Computed values

We ran ωB97X-D3(BJ) on the bimolecular oxidative-addition reaction between Fe(CO)4(g) and H2(g) producing FeH2(CO)4(g) and found that its ΔS_rxn at 298 K and 1 bar is -147.1 J/(mol K) and its zero-point energy correction to the reaction enthalpy is 21.9 kJ/mol. When a layer of adsorbed OH on Si-terminated ZrSi2(021) (lattice parameters c < a < b) (0.92 nm² cell) is calculated with RPBE//rev-vdW-DF2 (remark: not checked against measurements; the surface itself rearranges; lies above a mixture of thinner and denser layers in rev-vdW-DF2), the average formation energy per adsorbate with respect to H2O and H2 gases, 10.9 adsorbates/nm² is -0.75 eV. We ran r2SCAN meta-GGA on an O atom (bonded to 2 Ga and 1 Zn; 2.03 Å from the defect) at an O vacancy holding one H (charge -1; as H on metal; the missing O was bonded to 2 Ga and 1 Zn; nearest metals In at 1.8 Å, Zn at 2.1 Å, Ga at 2.7 Å, In at 3.0 Å and Ga at 3.1 Å) in In-Ga-Zn oxide (amorphous, 1:1:2 metal atomic ratio) (remark: such values missed their lab check; a learned potential made the glass; it may ionize in a larger cell; metals trap two of the electrons, and in HSE06 such forms are almost never as stable as charge +1) and found that its ¹⁷O C_Q is 4.01 MHz and its EFG asymmetry parameter η is 0.62. We ran PBE0-D3(BJ)/SMD//B3LYP-D4 on the solution-phase reaction H2O2 + Si(OH)(GeH3)2(SiH3) → H2O + Si(OH)(GeH3)2(OSiH3) (solvent: water) (undissociated molecules at 1 mol/L in pure water, no explicit solvent) (remark: checked against only a few measurements) and found that its ΔG of reaction (25 °C) is -490.8 kJ/mol. When 7 atomic planes of hcp Ru(0001) sandwiched between two fcc Rh(111) electrodes (listed from the bottom up, strained by up to 0.4%, close-packed rows parallel, the two leads twinned) is calculated with r2SCAN meta-GGA (remark: this method missed its lab check; an idealized interface; it has moments that may be an artifact), the work of adhesion between the Ru and the upper Rh is 5.09 J/m^2. We ran r²SCAN+rVV10 on an α-In2Se3-type monolayer of Ga2S3 (at +4% biaxial strain, uniform polarization reversal at fixed lattice, at the transition state) (remark: not checked against measurements) and found that its shortest Ga–S bond length for 4-coordinate Ga is 2.19 Å, its maximum Ga–S bond length for Ga with coordination number 4 is 2.38 Å, its shortest Ga–S bond length for 6-coordinate Ga is 2.34 Å and its maximum Ga–S bond length for Ga with coordination number 6 is 2.97 Å. When a single gas-phase pair of neutral Na and Cs atoms (lowest electronic state found, relative to the separate atoms) is calculated with scalar-relativistic MP2 (remark: not checked against measurements), the interatomic potential at 0.2 Å is 10576.8 eV, the interatomic potential at 0.25 Å is 6523.9 eV, the interatomic potential at 0.3 Å is 4343.0 eV, the interatomic potential at 0.4 Å is 2144.9 eV, the interatomic potential at 0.45 Å is 1553.5 eV and the interatomic potential at 0.5 Å is 1154.9 eV. We ran r2SCAN meta-GGA on the C_Si-N_C associate in 4H-SiC (4H polytype, charge +1, Cs symmetry, atom: the defect's C, with 3 C as neighbours) and found that its on-site force constant along the stiffest axis (all other atoms fixed) is 30.3 eV/Å², its on-site force constant along the intermediate principal axis (all other atoms fixed) is 29.9 eV/Å² and its smallest eigenvalue of the on-site force-constant matrix with all other atoms held fixed is 18.5 eV/Å². When Pd (space group Fm-3m) (in tension along [110], other stresses relaxed) is calculated with r2SCAN meta-GGA (remark: a lower, probably false magnetic state was set aside; run without spin, though a magnetic state lies lower at the highest stress), the transverse strain perpendicular to the loading direction and to [001] at 1% tensile strain is 0.0 %, the transverse strain perpendicular to the loading direction and to [001] at 2.5% tensile strain is 0.1 %, the transverse strain perpendicular to the loading direction and to [001] at 3.8% tensile strain is 0.4 %, the transverse strain perpendicular to the loading direction and to [001] at 4.4% tensile strain is 0.6 %, the transverse strain perpendicular to the loading direction and to [001] at 5% tensile strain is 0.9 % and the transverse strain perpendicular to the loading direction and to [001] at 7.5% tensile strain is 1.4 %. When Al(Me-amd) adsorbed on Ru(10-11) (Me-amd: N,N'-dimethylacetamidinate) is calculated with rev-vdW-DF2, the nearest surface Ru distance from adsorbate Al is 2.47 Å, the nearest surface Ru distance from adsorbate N is 2.11 Å, the nearest surface Ru distance from adsorbate C is 2.13 Å, the longest carbon-nitrogen bond length in the adsorbate is 1.48 Å, the intra-adsorbate C–C bond length is 1.51 Å and the Al–N bond distance in the adsorbate is 1.91 Å. When the initial uptake of Mo(CO)6 after the inhibitor hexafluoroacetylacetone (enol) (100 Pa; a layer with a one-molecule gap in each cell wherever it stays) on clean (110) surface of molybdenum in comparison with amorphous SiO2 bearing 4.1 OH per square nanometer (precursor at 10 Pa) is calculated with transition-state theory on optB88-vdW//r²SCAN+rVV10 (no better than guessing on published processes) (remark: r2SCAN+rVV10 missed its lab check on sticking probabilities; first steps on ideal surfaces, not a film's selectivity; one patch of a glass that a learned potential made; the slab has a lower form; this approach missed its lab check on selectivity; uptake on Mo(110) is rough), the log10 of the Mo(110)/SiO2 uptake rate ratio at 150 °C is 6.9, the log10 of the Mo(110)/SiO2 uptake rate ratio at 250 °C is 5.7 and the log10 of the Mo(110)/SiO2 uptake rate ratio at 350 °C is 4.6. When AlH2(N(CH3)3)* on mixed Al/Ni-terminated NiAl(110) is calculated with RPBE//rev-vdW-DF2 (remark: the same calculation in rev-vdW-DF2 missed its lab check), the formation energy taking Al(s), CH4(g), NH3(g) and H2(g) as the reference states is 2.38 eV. We ran RPBE//rev-vdW-DF2 on the reaction Al(N(CH3)2)Cl2* → AlCl2* + N(CH3)2* on Al-terminated RuAl(100) and found that its forward barrier E_a,fwd, referenced to the adsorbed reactant is 1.15 eV and its energy of the activated complex relative to the reactant in the gas phase is -0.52 eV. When the gas-phase ligand exchange TiCpCl3 + Al(CH3)3 → Ti(CH3)CpCl2 + Al(CH3)2Cl is calculated with transition-state theory with Eckart tunneling on PBE0-D3(BJ)//ωB97X-D3(BJ) (remark: not checked against measurements; overstated, as the saddle lies below the reactants), the log10 k at 100 °C (high-pressure limit, k in cm³ molecule⁻¹ s⁻¹) is -17.5, the log10 k at 200 °C (high-pressure limit, k in cm³ molecule⁻¹ s⁻¹) is -17.4, the log10 k at 300 °C (high-pressure limit, k in cm³ molecule⁻¹ s⁻¹) is -17.2 and the log10 k at 400 °C (high-pressure limit, k in cm³ molecule⁻¹ s⁻¹) is -17.1. We ran HSE06+rVV10 on r²SCAN+rVV10 geometries on one W atom on free-standing monolayer 1H-WS2 with one W vacancy (where it lands, in a periodic sheet of 80 atoms) and found that its HOMO energy relative to the vacuum level on the atom's side is -6.19 eV and its E_LUMO − E_vac (atom side) is -3.83 eV. When one Bi atom on free-standing monolayer h-BN with a four-atom hole (one B and its three neighbours) is calculated with HSE06+rVV10 on r²SCAN+rVV10 geometries (remark: the same calculation in r2SCAN+rVV10 missed its lab check), the binding strength at the deepest site, measured from the isolated atom (positive if bound) is 1.32 eV, the energy at the top of the pass-through barrier, relative to the atom far from the sheet is 1.86 eV, the energy of the lowest-energy site referenced to the adatom on the pristine sheet is -1.14 eV and the energy of the penetration transition state referenced to the adatom on the pristine sheet is 2.04 eV. We ran ωB97M-V//r²SCAN+rVV10 on CF2 on clean Ge(100)-p(2×2) with buckled dimers (coverage 0.78 per nm², intact) (remark: the same calculation in r2SCAN+rVV10 missed its lab check) and found that its E_slab+ads − E_slab − E_ads,free is -1.52 eV. We ran HSE06 on r²SCAN+rVV10 geometries on Si-doped tetragonal HfO2 (P42/nmc) with 6.25% of the cation sites substituted (clamped to the polar phase's (111) plane at +2% biaxial strain, in its own lowest orientation, one quasi-random Hf30Si2O64 cell) (remark: not checked against measurements; the tetragonal cell is distorted, and is tetragonal only on average) and found that its calculated energy gap (counting any defect levels) is 6.2 eV. When a Ga atom (bonded to 4 O; 3.10 Å from the defect) at interstitial H (charge +1; as a hydroxyl; nearest metals Zn at 2.5 Å, Zn at 2.5 Å, In at 2.6 Å, Zn at 2.7 Å and In at 2.7 Å) in In-Ga-Zn oxide (amorphous, 1:1:4 metal atomic ratio) is calculated with r2SCAN meta-GGA (remark: such values missed their lab check; a learned potential made the glass; includes a lasting rearrangement of the glass), the C_Q(⁷¹Ga) is 9.6 MHz and the EFG asymmetry parameter η is 0.62. We ran PBEsol on r²SCAN geometries on a single interstitial K atom in a-Si4O5N2 (charge +1, Fermi level at mid-gap, mean over cells' lowest sites) (remark: not checked against measurements; a learned potential made the glass) and found that its formation energy in the K-rich limit (bulk K reference) is -1.96 eV and its E_sol vs. isolated K atom is -2.89 eV. When a Zn atom (bonded to 4 O; 3.67 Å from the defect) at an O vacancy holding two H (charge +2; as one H on metal and a hydroxyl; the missing O was bonded to 1 Ga and 3 Zn; nearest metals Ga at 1.8 Å, Zn at 2.1 Å, Zn at 2.3 Å, Zn at 2.8 Å and Zn at 3.3 Å) in In-Ga-Zn oxide (amorphous, 1:3:6 metal atomic ratio) is calculated with LAK on r²SCAN geometries (remark: such values missed their lab check; a learned potential made the glass; the structure isn't a minimum in HSE06), the C_Q (e²qQ/h) of ⁶⁷Zn is 17.4 MHz. When CH3CH(CH2)NCHCNC* dissociation to CH3C(CH2)NCHCNC* + H* on Ni-terminated δ-Ni2Si(100) (cell axes ordered b < a < c) is calculated with r²SCAN+rVV10//rev-vdW-DF2 (remark: the same calculation in rev-vdW-DF2 missed its lab check), the forward barrier E_a,fwd, referenced to the adsorbed reactant is 0.60 eV. We ran detailed balance with unit sticking on rev-vdW-DF2 on POF3_ads on cobalt (0001) (remark: this method missed its lab check on binding energies; some starts fell apart, so it may be short-lived) and found that its log10 of the rate constant for desorption in s⁻¹ at 200 °C is 12.6, its log10 of the rate constant for desorption in s⁻¹ at 300 °C is 13.0 and its log10 of the rate constant for desorption in s⁻¹ at 400 °C is 13.3. When randomly distributed N interstitials in Mo (space group Im-3m) (12.0 per 100 lattice sites) is calculated with DFT (PBEsol), the calculated density is 10.1 g/cm³ and the ΔV/V_0 vs. the defect-free crystal with equal site count (uncertainty ≥ 0.5 percentage points) is 5.8 %.